First-principles data

crystal & space group & case & method & remark & result \\
\hline
orthorhombic Pb$_{2}$CdSnTe$_{4}$ (lead cadmium tin telluride) & Imm2 & - & DFT (r2SCAN) & - & formation energy -0.4 eV per atom \\
Fe2Pt5Zn & I4/mmm & - & hybrid DFT (HSE06) & - & theoretical band gap 0.0 eV \\
monoclinic LiHg$_{2}$TlTe$_{4}$ (lithium mercury thallium telluride) & C2 & - & DFT (r2SCAN) & doubtful: it includes the strain energy of another functional's geometry & energy relative to the I-42m order 0.927 meV/atom \\
monoclinic intermetallic Ir$_{2}$Ga$_{5}$ & C2/c & -1% uniaxial strain along [010] & hybrid DFT (HSE06) & - & theoretical band gap 0.0 eV \\